Simulation summary

We ran r2SCAN on hexagonal Zr<sub>4</sub>PN<sub>3</sub> (P6<sub>3</sub>/mmc, #194) and found that its theoretical energy gap is 0.00 eV. We ran r2SCAN on tetragonal La<sub>2</sub>YAl (P4/mmm, #123) and found that its theoretical energy gap is 0.00 eV. We ran HSE06 on trigonal LiCuGeF<sub>6</sub> (P-31c, #163) and found that its theoretical energy gap is 2.57 eV. When rhombohedral Rb<sub>3</sub>In(OH)<sub>6</sub> (R-3c, #167) is calculated with HSE06, the theoretical energy gap is 4.86 eV.